Computed values

r²SCAN+rVV10 gives a vertical PtSe2/PtS2 heterostructure of monolayers an E_b of 14.8 meV/Å², an interlayer separation of 3.37 Å and an interfacial dipole of -0.0583 eV.
r²SCAN+rVV10 predicts that Fm-3m CaF2 (110) on a P4/nmm BiOBr (001) substrate, lattice match 2 has a work of separation of 0.228 J m⁻², a shortest nearest-neighbor distance across the interface of 3.18 Å and an interfacial dipole of -0.252 eV.